{"compound": "ordered Hf0.25Zr0.75S2", "space_group": "P2/m", "system": "I dopant on a S site (IS) (site 2 of 4), 1 out of 24", "method": "r2SCAN+D3(BJ)-ATM+SOC", "calculated largest energy gap near the Fermi level [eV]": 1.296, "calculated E_LUMO − E_HOMO [eV]": 0.000}
{"compound": "Ba4PBiO", "space_group": "I4mm", "method": "r2SCAN+rVV10", "calculated largest energy gap near the Fermi level [eV]": 0.838, "calculated E_LUMO − E_HOMO [eV]": 0.838}
{"compound": "ZrRhAs", "space_group": "F-43m", "method": "DD-r2SCANH", "calculated largest energy gap near the Fermi level [eV]": 1.710, "calculated E_LUMO − E_HOMO [eV]": 1.710}
{"compound": "SrSnS3", "space_group": "Cmcm", "system": "Te dopant on a S site (TeS) (5-fold site), 1 out of 18", "method": "HSE06", "calculated largest energy gap near the Fermi level [eV]": 0.890, "calculated E_LUMO − E_HOMO [eV]": 0.890}